Computed values

[HSE] K5CuO4 in C2/m: computed band gap = 2.51 eV
[r²SCAN-L] Al1 As1 Ga3 N3 in P3m1: computed band gap = 0.00 eV